Relaxed structures from a DFT study of interstitial O near the interface of amorphous HfO2 on amorphous In2O3

They can include metastable forms and reference structures, such as a clean host or a free molecule. Learned potentials proposed many of the starting structures, and made any amorphous part.

A periodic cell (Hf40In52O159, charge -2), relaxed in r2SCAN:
251
Lattice="11 0 0 0 11 0 0 0 26.2338" pbc="T T T"
Hf 7.715 8.41 0.073
O 7.691 4.088 0.213
Hf 5.798 5.275 0.33
O 9.525 7.3 0.268
O 5.729 9.505 0.285
O 0.026 4.566 0.376
In 1.9 5.666 0.523
O 1.058 0.803 0.607
O 4.022 6.324 0.556
In 9.821 0.267 0.67
O 7.68 1.113 0.818
O 2.73 3.649 1.005
O 2.744 9.612 1.113
In 4.325 8.219 1.31
In 5.725 0.383 1.404
In 0.757 2.909 1.421
O 3.776 1.268 1.583
O 8.706 9.554 1.615
O 6.731 7.488 1.798
In 10.698 8.321 1.813
O 9.903 2.04 1.943
In 7.884 2.92 2.05
O 1.472 7.183 2.056
O 5.589 4.652 2.203
In 2.129 0.128 2.441
O 6.053 2.058 2.703
In 4.165 3.075 2.715
O 0.965 4.713 2.917
O 0.243 10.118 3.03
O 8.195 4.7 3.242
In 7.47 9.101 3.23
O 1.367 1.936 3.316
O 5.637 10.213 3.265
O 4.291 7.471 3.359
In 6.41 6.075 3.471
In 10.141 5.387 3.626
In 2.374 6.426 3.748
O 9.914 7.494 3.684
In 10.271 1.473 3.948
O 8.232 1.972 4.098
O 3.467 4.521 4.182
O 2.7 10.541 4.508
In 6.353 0.918 4.572
O 7.042 7.657 4.619
O 4.304 2.008 4.675
In 1.553 3.601 4.673
In 4.284 9.042 4.808
O 10.4 3.453 4.851
O 7.939 10.368 4.897
In 0.796 9.561 4.995
O 2.256 8.026 5.234
In 8.186 3.693 5.351
O 6.342 5.065 5.434
O 1.242 5.603 5.552
In 8.898 7.583 5.632
O 10.744 0.464 5.685
O 9.191 5.554 5.692
In 4.772 3.717 5.825
In 3.198 0.862 6.137
O 6.676 2.429 6.201
O 5.123 10.711 6.183
O 1.837 2.559 6.457
O 10.381 8.885 6.457
O 4.601 7.936 6.635
In 9.002 10.562 6.632
In 10.722 4.916 6.97
In 2.593 6.727 6.958
O 4.141 5.205 7.245
In 5.993 6.361 7.16
O 7.577 7.923 7.234
In 0.324 1.599 7.545
O 4.208 2.336 7.491
O 9.689 3.092 7.514
O 1.892 10.901 7.628
In 6.017 1.382 7.864
In 5.738 9.34 7.87
O 1.525 5 8.127
O 7.421 10.785 8.071
O 10.059 6.415 8.313
O 10.127 0.09 8.387
In 2.953 3.619 8.539
O 7.272 5.153 8.607
O 1.681 7.688 8.551
In 0.391 9.29 8.561
O 4.718 10.954 9.023
In 8.272 7.159 9.09
O 5.904 7.644 9.112
O 1.504 2.164 9.385
In 8.724 3.517 9.361
In 2.676 0.352 9.613
O 6.628 2.374 9.614
In 0.677 6.068 9.687
O 9.587 8.848 9.693
In 8.636 10.798 9.987
O 10.427 4.408 10.121
O 4.037 4.192 10.181
In 6.03 4.465 10.176
O 1.368 9.97 10.434
O 9.338 1.802 10.639
O 6.689 9.996 10.841
In 5.59 0.81 10.868
In 0.364 2.865 11.113
O 7.922 7.305 11.182
In 5.676 8.001 11.162
O 7.818 4.249 11.316
O 3.57 7.425 11.259
O 3.611 1.127 11.36
O 0.481 7.135 11.442
O 1.695 4.69 11.578
O 5.737 5.894 11.726
In 9.704 8.259 11.803
In 2 8.598 11.87
In 3.662 5.411 11.967
O 9.049 10.28 12.055
In 8.293 2.577 12.44
O 6.741 1.181 12.51
In 7.666 5.861 12.741
O 0.964 1.57 12.76
O 10.232 3.661 12.906
In 0.221 5.494 12.931
In 3.039 2.247 13.057
O 4.474 3.694 13.118
O 5.845 8.662 13.188
In 7.208 10.247 13.222
O 0.223 9.029 13.282
O 9.505 6.784 13.394
In 10.479 10.963 13.37
O 3.139 9.083 13.552
O 9.271 1.553 14.029
O 7.218 3.484 14.179
O 1.612 3.907 14.245
O 3.984 6.085 14.156
O 3.674 1.017 14.611
Hf 0.127 2.644 14.625
O 6.72 6.021 14.581
O 0.79 6.426 14.731
Hf 4.535 8.092 14.72
O 8.782 9.318 14.667
Hf 5.411 4.315 14.812
In 2.264 10.442 14.831
Hf 10.458 8.023 15.139
O 6.911 0.344 15.15
O 0.514 0.54 15.155
Hf 2.441 5.499 15.519
Hf 7.945 2.206 15.625
O 9.686 3.636 15.662
O 1.219 8.834 15.707
O 6.187 8.427 15.835
O 3.607 3.856 15.924
O 3.878 9.752 16.082
Hf 4.949 0.614 16.211
O 9.238 6.534 16.25
O 5.91 2.598 16.255
O 3.353 7.181 16.327
Hf 7.161 6.838 16.46
Hf 8.107 10.073 16.496
O 9.155 0.835 16.6
O 0.891 2.446 16.619
O 5.705 5.36 16.706
O 10.064 9.351 16.901
Hf 9.396 4.747 17.3
Hf 0.09 0.771 17.438
O 1.756 5.054 17.363
Hf 2.283 8.52 17.385
O 8.047 3.224 17.48
O 6.284 10.726 17.496
O 3.665 1.16 17.625
Hf 2.579 3.117 17.655
O 7.855 8.375 17.746
O 1.509 10.404 17.892
Hf 6.258 3.997 18.01
O 0.681 7.473 18.104
O 7.666 5.612 18.228
O 4.411 3.439 18.534
O 10.625 4.443 18.778
Hf 9.948 8.618 18.841
O 8.53 10.372 18.822
O 1.5 1.669 18.954
O 10.078 1.539 19.083
Hf 6.619 9.652 19.141
O 3.181 9.033 19.18
O 5.868 7.818 19.339
Hf 2.934 0.134 19.381
Hf 1.23 5.821 19.361
O 2.141 3.886 19.625
O 3.169 6.263 19.57
O 9.076 7.165 19.855
O 4.982 10.665 19.905
Hf 0.239 2.921 20.146
O 6.121 4.473 20.063
Hf 7.146 6.376 20.266
O 10.491 9.899 20.308
Hf 8.962 0.546 20.503
Hf 4.118 3.685 20.51
Hf 4.075 7.665 20.504
O 7.232 1.789 20.621
O 0.512 7.415 20.608
O 3.699 1.706 20.746
O 7.264 10.192 21.058
O 0.315 4.895 21.167
O 8.477 5.036 21.212
O 1.925 10.744 21.184
O 9.609 2.45 21.401
Hf 5.612 0.794 21.501
O 5.503 6.665 21.511
Hf 0.88 9.06 21.745
Hf 9.904 6.493 21.811
Hf 7.495 3.46 21.909
O 1.129 2.458 21.972
O 3.231 4.731 21.965
O 7.85 7.448 21.954
O 2.825 8.073 22.015
O 5.388 2.913 22.123
O 9.297 0.14 22.513
O 10.053 8.485 22.638
O 4.204 10.926 22.691
Hf 2.484 1.055 22.81
Hf 1.383 4.445 22.999
Hf 8.009 9.602 23.036
O 6.543 4.838 23.237
O 0.766 6.472 23.151
O 6.634 0.426 23.282
Hf 10.311 1.786 23.34
Hf 6.581 6.877 23.479
O 6.047 8.886 23.476
O 8.205 2.747 23.627
Hf 4.503 4.431 23.593
O 0.832 0.544 23.8
O 3.034 2.813 23.786
O 9.43 5.979 23.825
O 1.206 8.991 23.803
O 4.591 6.451 23.895
O 10.881 3.622 24.003
Hf 2.676 7.296 23.977
O 8.36 8.115 24.395
O 2.553 5.214 24.502
Hf 4.977 10.293 24.502
Hf 10.506 7.692 24.631
O 3.115 0.408 24.866
O 3.538 8.889 24.931
Hf 7.51 1.323 24.991
O 7.925 10.332 25.093
O 9.584 1.491 25.226
In 9.4 4.502 25.309
O 5.492 1.083 25.547
O 4.978 3.842 25.479
O 6.695 6.738 25.553
O 1.325 7.338 25.6
Hf 1.751 10.049 25.557
In 3.559 2.224 25.852
O 10.805 9.527 26.074

A periodic cell (Hf40In52O159), relaxed in r2SCAN:
251
Lattice="11 0 0 0 11 0 0 0 26.2338" pbc="T T T"
O 9.679 7.067 0.248
Hf 7.852 7.938 0.245
Hf 5.687 5.411 0.338
O 10.947 4.536 0.411
O 0.989 0.868 0.537
In 1.819 5.594 0.487
O 3.954 6.341 0.459
In 9.762 0.182 0.671
O 7.664 0.862 0.798
O 2.676 3.647 0.972
O 5.623 9.331 1.054
O 2.617 9.775 1.07
In 0.706 2.877 1.394
In 3.744 8.126 1.435
In 5.643 0.409 1.51
O 3.718 1.31 1.619
O 6.762 6.842 1.559
O 8.67 9.3 1.647
O 9.856 1.945 1.925
In 10.822 8.311 1.86
O 1.721 7.273 2.02
In 7.892 2.842 2.081
O 5.53 4.561 2.131
In 2.061 0.192 2.47
O 6.063 2.044 2.724
In 4.138 3.082 2.742
O 1.01 4.808 2.897
O 0.2 10.155 3.054
O 8.205 4.645 3.168
O 1.322 1.984 3.289
In 7.418 9.266 3.279
O 4.289 7.457 3.394
O 5.577 10.275 3.444
In 6.428 5.936 3.464
In 10.123 5.324 3.605
O 10.156 7.435 3.696
In 2.345 6.402 3.832
In 10.246 1.436 3.957
O 8.218 1.972 4.146
O 3.468 4.517 4.21
O 7.201 7.604 4.392
O 2.664 10.567 4.508
In 6.324 0.964 4.664
O 4.301 2.021 4.695
In 1.538 3.612 4.681
O 10.404 3.435 4.762
In 4.246 9.062 4.84
O 7.928 10.406 4.946
In 0.788 9.578 5.036
O 2.25 8.041 5.262
O 6.369 5.052 5.43
In 8.248 3.642 5.47
O 1.261 5.591 5.592
In 8.944 7.564 5.578
O 10.722 0.458 5.701
O 9.223 5.533 5.669
In 4.769 3.729 5.86
In 3.176 0.875 6.165
O 6.66 2.446 6.262
O 5.089 10.745 6.251
O 1.806 2.555 6.447
O 10.369 8.877 6.46
O 4.62 7.945 6.628
In 8.991 10.533 6.681
In 10.732 4.966 7.027
In 2.615 6.742 7.004
In 6.011 6.361 7.167
O 7.587 7.896 7.155
O 4.165 5.225 7.264
O 9.629 3.125 7.429
In 0.305 1.603 7.546
O 4.18 2.351 7.508
O 1.87 10.896 7.632
In 5.977 1.376 7.906
In 5.709 9.354 7.894
O 1.554 5.028 8.142
O 7.398 10.778 8.091
O 10.088 6.475 8.328
O 10.115 0.109 8.401
In 2.945 3.623 8.58
O 7.278 5.157 8.597
O 1.7 7.711 8.583
In 0.381 9.289 8.588
In 8.271 7.186 9.069
O 5.948 7.658 9.102
O 4.692 10.955 9.058
In 8.693 3.504 9.339
O 1.487 2.168 9.375
In 2.65 0.357 9.628
O 6.617 2.383 9.629
In 0.703 6.07 9.722
O 9.56 8.874 9.684
O 10.442 4.371 10
In 8.61 10.815 10
O 4.042 4.202 10.199
In 6.033 4.485 10.18
O 1.336 9.989 10.457
O 9.321 1.812 10.629
In 5.563 0.822 10.9
O 6.669 10.009 10.86
In 0.342 2.881 11.097
O 7.922 7.314 11.171
O 3.571 7.441 11.244
In 5.679 8.011 11.164
O 7.832 4.269 11.302
O 3.584 1.153 11.364
O 0.465 7.162 11.449
O 1.671 4.737 11.535
O 5.736 5.909 11.727
In 9.691 8.277 11.801
In 2 8.608 11.868
In 3.657 5.431 11.966
O 9.04 10.293 12.055
In 8.281 2.594 12.43
O 6.735 1.196 12.52
O 0.952 1.593 12.742
In 7.67 5.875 12.732
O 10.23 3.685 12.878
In 0.22 5.514 12.938
In 3.027 2.27 13.061
O 4.468 3.712 13.113
O 5.839 8.668 13.194
In 7.201 10.253 13.217
O 0.212 9.051 13.288
In 10.496 10.998 13.325
O 9.503 6.799 13.397
O 3.133 9.089 13.549
O 9.274 1.574 14.014
O 7.215 3.505 14.17
O 1.618 3.922 14.217
O 3.978 6.099 14.153
O 3.656 1.029 14.606
Hf 0.125 2.661 14.606
O 6.717 6.038 14.571
O 0.786 6.435 14.735
Hf 4.532 8.105 14.716
O 8.748 9.301 14.663
Hf 5.41 4.332 14.798
In 2.254 10.446 14.825
O 6.903 0.362 15.141
O 0.508 0.554 15.138
Hf 10.45 8.038 15.116
Hf 2.44 5.516 15.514
Hf 7.945 2.219 15.608
O 9.692 3.654 15.646
O 1.215 8.834 15.706
O 6.181 8.437 15.847
O 3.603 3.868 15.924
O 3.873 9.764 16.076
Hf 4.939 0.631 16.187
O 5.909 2.614 16.251
O 9.242 6.547 16.26
O 3.353 7.188 16.331
Hf 7.158 6.845 16.438
Hf 8.093 10.084 16.469
O 9.147 0.844 16.584
O 0.896 2.458 16.604
O 5.709 5.369 16.701
O 10.063 9.385 16.876
Hf 9.406 4.753 17.285
Hf 0.094 0.77 17.396
O 1.746 5.064 17.361
Hf 2.28 8.53 17.375
O 8.052 3.241 17.466
O 6.264 10.729 17.471
O 3.673 1.18 17.622
Hf 2.58 3.129 17.638
O 7.859 8.379 17.747
O 1.535 10.427 17.856
Hf 6.252 3.992 17.991
O 0.67 7.49 18.114
O 7.659 5.622 18.234
O 4.408 3.454 18.544
O 10.618 4.453 18.787
Hf 9.919 8.613 18.778
O 8.503 10.383 18.8
O 1.501 1.675 18.947
O 10.084 1.558 19.045
Hf 6.591 9.671 19.106
O 3.177 9.049 19.191
Hf 1.231 5.821 19.349
Hf 2.937 0.157 19.356
O 5.861 7.833 19.351
O 2.141 3.89 19.629
O 3.167 6.27 19.559
O 9.084 7.173 19.879
O 4.984 10.716 19.893
Hf 0.244 2.923 20.128
O 6.156 4.442 20.075
Hf 7.164 6.378 20.206
O 10.518 9.873 20.225
Hf 8.96 0.572 20.428
Hf 4.112 3.665 20.514
Hf 4.051 7.674 20.492
O 7.23 1.784 20.591
O 0.551 7.383 20.633
O 3.677 1.702 20.766
O 7.223 10.225 21.036
O 0.304 4.882 21.188
O 8.464 5.088 21.246
O 1.924 10.748 21.191
O 9.593 2.457 21.373
Hf 5.652 0.763 21.518
O 5.493 6.633 21.471
Hf 0.872 9.066 21.695
Hf 7.475 3.469 21.837
Hf 9.932 6.49 21.802
O 1.099 2.446 21.978
O 3.216 4.708 21.975
O 7.84 7.531 21.982
O 2.825 8.074 22.04
O 5.39 2.827 22.145
O 9.344 0.082 22.381
O 10.049 8.479 22.588
O 4.244 10.912 22.67
Hf 2.476 1.062 22.779
Hf 8.076 9.502 22.863
Hf 1.351 4.411 23.012
O 6.466 4.79 23.134
O 0.731 6.448 23.185
Hf 10.216 1.751 23.307
Hf 6.472 6.817 23.359
O 6.125 8.856 23.437
O 6.772 0.346 23.499
O 8.217 2.789 23.57
Hf 4.469 4.379 23.605
O 0.818 0.578 23.832
O 2.998 2.817 23.786
O 1.167 9.017 23.801
O 9.325 6.188 23.855
O 4.564 6.429 23.933
O 10.804 3.595 24.022
Hf 2.653 7.299 23.998
O 2.526 5.196 24.512
Hf 4.996 10.284 24.453
Hf 10.525 7.795 24.634
O 8.603 8.824 24.723
O 3.143 0.449 24.81
O 9.308 1.05 25.037
O 3.513 8.92 24.964
Hf 7.395 1.712 25.122
In 9.378 4.658 25.284
O 6.978 6.432 25.325
O 5.04 3.793 25.473
Hf 1.705 10.176 25.479
O 5.463 0.988 25.648
O 1.324 7.325 25.61
In 3.547 2.235 25.861
O 6.18 9.196 25.936
O 7.802 3.575 26.228
O 10.853 9.476 26.215

A periodic cell (Hf40In52O159), relaxed in r2SCAN:
251
Lattice="11 0 0 0 11 0 0 0 26.2338" pbc="T T T"
Hf 5.573 5.525 0.321
O 9.686 7.073 0.286
Hf 7.877 7.942 0.256
O 10.925 4.532 0.413
O 3.839 6.414 0.442
O 0.97 0.876 0.541
In 1.764 5.615 0.519
O 5.175 9.614 0.588
In 9.769 0.194 0.675
O 7.676 0.87 0.805
O 2.666 3.671 0.977
O 2.545 9.767 1.078
In 0.702 2.876 1.38
In 5.667 0.477 1.486
In 3.713 8.161 1.483
O 3.719 1.336 1.623
O 6.574 7.1 1.575
O 8.696 9.313 1.664
O 9.852 1.962 1.927
In 10.821 8.351 1.874
O 1.692 7.302 2.05
In 7.908 2.894 2.05
O 5.494 4.67 2.108
In 2.057 0.222 2.458
O 6.061 2.134 2.691
In 4.134 3.135 2.717
O 1.008 4.842 2.893
O 8.21 4.754 3.03
O 0.185 10.195 3.072
O 1.313 2.005 3.288
In 7.481 9.28 3.312
O 5.644 10.293 3.343
In 6.447 5.991 3.44
O 4.259 7.503 3.419
In 10.113 5.346 3.586
O 10.154 7.463 3.721
In 2.322 6.432 3.856
In 10.23 1.453 3.952
O 8.205 2.047 4.125
O 3.461 4.539 4.209
O 7.212 7.626 4.427
O 2.672 10.585 4.49
In 6.325 1.002 4.622
O 4.312 2.037 4.674
O 10.396 3.458 4.746
In 1.53 3.63 4.67
In 4.247 9.09 4.853
O 7.941 10.479 4.942
In 0.791 9.609 5.044
O 2.243 8.07 5.293
O 6.385 5.058 5.404
In 8.258 3.643 5.522
O 1.263 5.606 5.602
In 8.969 7.562 5.605
O 10.714 0.486 5.703
O 9.223 5.532 5.667
In 4.775 3.745 5.841
In 3.18 0.895 6.146
O 5.087 10.731 6.205
O 6.659 2.446 6.261
O 1.804 2.573 6.438
O 10.372 8.903 6.473
O 4.627 7.946 6.632
In 8.991 10.553 6.689
In 10.741 4.973 7.03
In 2.626 6.755 7.017
In 6.023 6.365 7.153
O 7.595 7.907 7.163
O 4.178 5.23 7.257
O 9.621 3.133 7.42
In 0.314 1.608 7.545
O 4.183 2.355 7.49
O 1.874 10.906 7.615
In 5.978 1.384 7.903
In 5.715 9.355 7.892
O 1.564 5.037 8.144
O 7.394 10.785 8.088
O 10.091 6.486 8.323
O 10.117 0.121 8.407
In 2.951 3.625 8.571
O 7.284 5.157 8.588
O 1.702 7.717 8.593
In 0.377 9.29 8.59
O 4.694 10.96 9.038
In 8.272 7.188 9.075
O 5.951 7.656 9.102
In 8.693 3.502 9.343
O 1.493 2.171 9.37
In 2.653 0.357 9.617
O 6.616 2.388 9.627
In 0.708 6.072 9.726
O 9.559 8.877 9.688
O 10.45 4.364 9.98
In 8.61 10.817 10.005
O 4.043 4.202 10.194
In 6.035 4.492 10.175
O 1.341 9.992 10.451
O 9.32 1.814 10.631
O 6.667 10.009 10.85
In 5.566 0.821 10.897
In 0.346 2.883 11.097
O 7.923 7.314 11.175
O 3.57 7.437 11.242
In 5.677 8.01 11.164
O 7.834 4.271 11.3
O 3.587 1.148 11.355
O 1.669 4.74 11.532
O 0.463 7.162 11.452
O 5.736 5.908 11.726
In 9.691 8.276 11.808
In 2 8.609 11.866
In 3.658 5.427 11.968
O 9.038 10.292 12.058
In 8.281 2.596 12.433
O 6.738 1.192 12.517
O 0.954 1.592 12.741
In 7.669 5.875 12.736
O 10.231 3.685 12.875
In 0.223 5.513 12.944
In 3.031 2.26 13.06
O 4.467 3.706 13.112
O 5.841 8.667 13.191
In 7.201 10.252 13.223
O 0.215 9.049 13.288
In 10.493 10.993 13.332
O 9.503 6.796 13.4
O 3.134 9.085 13.547
O 9.276 1.573 14.015
O 7.217 3.498 14.172
O 1.617 3.922 14.217
O 3.978 6.093 14.152
O 3.657 1.023 14.607
Hf 0.128 2.658 14.609
O 6.715 6.031 14.572
O 0.786 6.431 14.742
Hf 4.533 8.1 14.717
O 8.753 9.303 14.663
Hf 5.41 4.324 14.801
In 2.256 10.438 14.827
O 6.904 0.356 15.145
O 0.511 0.551 15.138
Hf 10.451 8.034 15.123
Hf 2.442 5.51 15.518
Hf 7.948 2.212 15.612
O 9.695 3.648 15.65
O 1.216 8.83 15.709
O 6.185 8.432 15.842
O 3.605 3.86 15.925
O 3.877 9.757 16.074
Hf 4.939 0.624 16.192
O 5.911 2.608 16.253
O 9.239 6.54 16.262
O 3.355 7.184 16.33
Hf 7.157 6.838 16.442
Hf 8.092 10.076 16.474
O 9.151 0.834 16.583
O 0.903 2.451 16.604
O 5.708 5.36 16.702
O 10.06 9.368 16.877
Hf 9.405 4.747 17.289
Hf 0.1 0.765 17.398
O 1.753 5.057 17.365
Hf 2.28 8.521 17.381
O 8.053 3.232 17.469
O 6.262 10.722 17.477
O 3.678 1.169 17.63
Hf 2.584 3.122 17.644
O 7.852 8.37 17.748
O 1.537 10.419 17.86
Hf 6.253 3.985 17.994
O 0.67 7.48 18.113
O 7.657 5.614 18.238
O 4.413 3.441 18.55
O 10.623 4.444 18.783
Hf 9.921 8.603 18.784
O 8.504 10.374 18.797
O 10.089 1.552 19.039
O 1.508 1.667 18.95
Hf 6.591 9.66 19.11
O 3.18 9.042 19.191
Hf 2.941 0.145 19.368
Hf 1.232 5.814 19.353
O 5.86 7.823 19.362
O 2.149 3.884 19.632
O 3.163 6.278 19.555
O 9.072 7.17 19.88
O 4.984 10.693 19.922
Hf 0.251 2.914 20.13
O 6.156 4.432 20.08
Hf 7.155 6.37 20.217
O 10.524 9.873 20.22
Hf 8.965 0.565 20.426
Hf 4.118 3.647 20.521
Hf 4.049 7.67 20.504
O 7.233 1.772 20.601
O 0.532 7.38 20.629
O 3.683 1.687 20.781
O 7.234 10.213 21.032
O 0.308 4.875 21.182
O 8.467 5.078 21.245
O 1.94 10.732 21.204
O 9.606 2.443 21.366
Hf 5.662 0.742 21.545
O 5.482 6.617 21.488
Hf 0.86 9.062 21.697
Hf 7.476 3.461 21.838
Hf 9.923 6.486 21.804
O 1.111 2.433 21.979
O 3.224 4.706 21.973
O 7.829 7.519 21.981
O 2.801 8.051 22.036
O 5.399 2.819 22.155
O 9.354 0.069 22.374
O 10.027 8.471 22.588
O 4.266 10.931 22.729
Hf 2.502 1.056 22.794
Hf 8.05 9.507 22.866
Hf 1.353 4.403 23.005
O 6.477 4.784 23.149
O 0.701 6.432 23.185
Hf 10.234 1.729 23.298
Hf 6.479 6.818 23.372
O 6.095 8.841 23.421
O 6.804 0.311 23.497
O 8.241 2.777 23.554
Hf 4.475 4.38 23.607
O 0.839 0.56 23.832
O 3.015 2.812 23.788
O 1.13 8.998 23.795
O 9.293 6.187 23.867
O 10.815 3.577 24.017
O 4.574 6.422 23.976
Hf 2.634 7.282 23.995
O 2.514 5.19 24.5
Hf 5.002 10.268 24.534
Hf 10.511 7.792 24.636
O 8.57 8.812 24.732
O 3.146 0.454 24.862
O 3.467 8.92 24.886
O 9.335 1.022 25.024
Hf 7.425 1.703 25.107
In 9.381 4.627 25.253
O 6.963 6.454 25.368
O 4.998 3.885 25.509
Hf 1.696 10.169 25.457
O 5.482 1.11 25.6
O 1.296 7.317 25.605
In 3.56 2.26 25.864
O 6.346 9.377 25.972
O 7.843 3.533 26.189
O 10.839 9.481 26.203

A periodic cell (Hf40In52O159), relaxed in r2SCAN:
251
Lattice="11 0 0 0 11 0 0 0 26.2338" pbc="T T T"
O 5.257 9.157 0.152
O 9.682 7.092 0.292
Hf 7.87 7.955 0.253
O 10.986 4.543 0.409
Hf 5.702 5.415 0.356
O 1.009 0.885 0.547
In 1.841 5.599 0.468
O 3.95 6.304 0.476
In 9.804 0.216 0.674
O 6.563 9.579 0.698
O 7.738 1.001 0.82
O 2.712 3.645 0.993
O 2.596 9.755 1.05
In 0.746 2.897 1.422
In 3.743 8.116 1.423
In 5.722 0.413 1.498
O 3.775 1.282 1.617
O 6.747 6.892 1.582
O 8.834 9.317 1.691
O 9.908 1.981 1.945
In 10.853 8.338 1.877
O 1.728 7.263 2.014
In 7.929 2.864 2.092
O 5.57 4.56 2.145
In 2.101 0.189 2.46
O 6.094 2.049 2.742
In 4.169 3.071 2.746
O 1.036 4.798 2.908
O 0.25 10.174 3.075
O 8.248 4.664 3.164
O 1.379 1.982 3.306
In 7.495 9.255 3.253
O 5.623 10.231 3.328
O 4.299 7.472 3.372
In 6.475 5.937 3.472
In 10.162 5.332 3.633
O 10.208 7.443 3.738
In 2.364 6.397 3.828
In 10.292 1.44 3.96
O 8.257 1.968 4.152
O 3.499 4.517 4.213
O 7.235 7.613 4.395
O 2.702 10.555 4.502
In 6.348 0.948 4.644
O 4.322 2.011 4.695
In 1.575 3.609 4.695
O 10.44 3.435 4.783
In 4.276 9.054 4.825
O 7.924 10.4 4.946
In 0.819 9.57 5.043
O 2.277 8.031 5.262
O 6.398 5.044 5.433
In 8.281 3.624 5.485
O 1.281 5.587 5.597
In 8.971 7.558 5.595
O 10.744 0.456 5.706
O 9.238 5.525 5.685
In 4.799 3.719 5.856
In 3.199 0.863 6.158
O 5.115 10.715 6.204
O 6.681 2.43 6.254
O 1.832 2.551 6.464
O 10.389 8.883 6.471
O 4.643 7.928 6.617
In 9.008 10.541 6.671
In 10.751 4.956 7.036
In 2.636 6.734 7.005
In 6.028 6.348 7.167
O 7.602 7.888 7.162
O 4.184 5.209 7.264
O 9.637 3.114 7.431
In 0.322 1.594 7.549
O 4.205 2.335 7.502
O 1.888 10.885 7.62
In 6.001 1.369 7.901
In 5.734 9.339 7.877
O 1.572 5.021 8.147
O 7.413 10.771 8.083
O 10.104 6.476 8.331
O 10.127 0.102 8.402
In 2.958 3.605 8.568
O 7.289 5.147 8.599
O 1.716 7.702 8.583
In 0.383 9.271 8.584
O 4.708 10.943 9.034
In 8.282 7.175 9.075
O 5.954 7.647 9.101
In 8.698 3.495 9.339
O 1.5 2.155 9.377
In 2.662 0.338 9.614
O 6.627 2.376 9.628
In 0.719 6.063 9.727
O 9.566 8.866 9.69
O 10.451 4.362 9.987
In 8.621 10.807 9.998
O 4.045 4.187 10.198
In 6.036 4.479 10.18
O 1.342 9.981 10.448
O 9.326 1.804 10.631
In 5.573 0.808 10.887
O 6.675 9.999 10.854
In 0.346 2.876 11.093
O 7.922 7.305 11.176
O 3.572 7.435 11.247
In 5.682 8.003 11.161
O 7.835 4.266 11.3
O 3.593 1.128 11.353
O 1.67 4.734 11.535
O 0.464 7.156 11.454
O 5.735 5.9 11.731
In 9.689 8.272 11.805
In 1.998 8.604 11.866
In 3.656 5.425 11.963
O 9.035 10.29 12.058
In 8.276 2.589 12.426
O 6.729 1.191 12.517
O 0.955 1.594 12.745
In 7.668 5.866 12.74
O 10.226 3.683 12.872
In 0.219 5.511 12.944
In 3.031 2.253 13.041
O 4.452 3.709 13.117
O 5.83 8.668 13.191
In 7.195 10.251 13.219
O 0.203 9.052 13.289
In 10.487 10.998 13.328
O 9.498 6.797 13.403
O 3.121 9.09 13.549
O 9.265 1.575 14.015
O 7.203 3.51 14.163
O 1.596 3.941 14.224
O 3.973 6.098 14.156
O 3.645 1.032 14.604
Hf 0.118 2.665 14.606
O 6.711 6.04 14.578
O 0.777 6.449 14.737
Hf 4.521 8.108 14.714
O 8.737 9.306 14.671
Hf 5.396 4.338 14.8
In 2.242 10.45 14.822
O 6.888 0.367 15.144
O 0.496 0.558 15.138
Hf 10.438 8.042 15.119
Hf 2.427 5.521 15.515
Hf 7.93 2.224 15.605
O 9.679 3.658 15.643
O 1.196 8.848 15.708
O 6.168 8.444 15.847
O 3.589 3.873 15.929
O 3.859 9.77 16.074
Hf 4.924 0.635 16.188
O 5.894 2.622 16.248
O 9.227 6.555 16.264
O 3.337 7.197 16.327
Hf 7.143 6.854 16.444
Hf 8.076 10.091 16.475
O 9.128 0.853 16.587
O 0.882 2.459 16.605
O 5.692 5.376 16.705
O 10.051 9.408 16.891
Hf 9.389 4.758 17.279
Hf 0.077 0.77 17.396
O 1.724 5.068 17.358
Hf 2.261 8.535 17.372
O 8.033 3.249 17.462
O 6.244 10.732 17.476
O 3.659 1.186 17.623
Hf 2.564 3.137 17.638
O 7.849 8.387 17.748
O 1.521 10.433 17.861
Hf 6.235 4.001 17.994
O 0.646 7.495 18.105
O 7.643 5.629 18.241
O 4.395 3.453 18.55
O 10.597 4.458 18.783
Hf 9.902 8.619 18.786
O 8.474 10.394 18.813
O 1.488 1.683 18.949
O 10.069 1.561 19.045
Hf 6.57 9.681 19.116
O 3.171 9.067 19.175
Hf 1.203 5.829 19.345
O 5.84 7.839 19.337
Hf 2.922 0.167 19.358
O 3.136 6.292 19.531
O 2.126 3.901 19.628
O 9.041 7.198 19.897
O 4.968 10.724 19.911
Hf 0.228 2.929 20.124
O 6.134 4.458 20.082
Hf 7.137 6.395 20.21
O 10.496 9.895 20.221
Hf 8.943 0.582 20.433
Hf 4.096 3.666 20.519
Hf 4.022 7.687 20.47
O 7.212 1.79 20.603
O 0.5 7.401 20.617
O 3.659 1.707 20.786
O 7.196 10.223 21.061
O 0.282 4.892 21.18
O 1.91 10.758 21.19
O 8.437 5.11 21.263
O 9.58 2.467 21.367
Hf 5.641 0.767 21.541
O 5.464 6.668 21.472
Hf 0.838 9.087 21.684
Hf 7.453 3.483 21.843
Hf 9.907 6.505 21.814
O 1.086 2.454 21.976
O 3.204 4.727 21.967
O 7.792 7.561 22.003
O 2.777 8.086 21.998
O 5.376 2.84 22.153
O 9.336 0.092 22.385
O 10.007 8.489 22.588
O 4.235 10.91 22.697
Hf 2.479 1.075 22.781
Hf 8.062 9.521 22.889
Hf 1.337 4.415 22.998
O 6.448 4.803 23.156
O 0.708 6.451 23.164
Hf 10.216 1.763 23.3
Hf 6.433 6.828 23.362
O 6.76 0.357 23.507
O 8.216 2.804 23.559
Hf 4.444 4.392 23.614
O 6.154 8.862 23.616
O 0.824 0.592 23.831
O 2.991 2.829 23.78
O 1.106 9.027 23.775
O 9.306 6.22 23.883
O 4.521 6.449 23.911
Hf 2.608 7.305 23.95
O 10.792 3.612 24.014
O 2.506 5.197 24.504
Hf 4.986 10.301 24.498
Hf 10.514 7.831 24.647
O 3.151 0.486 24.835
O 8.602 8.876 24.766
O 3.418 8.96 24.832
O 9.318 1.074 25.031
Hf 7.416 1.766 25.133
In 9.412 4.686 25.301
O 6.925 6.519 25.342
O 5.042 3.807 25.477
Hf 1.703 10.185 25.451
O 1.312 7.326 25.589
O 5.51 1.003 25.662
In 3.564 2.244 25.879
O 7.802 3.652 26.221
O 10.871 9.496 26.191
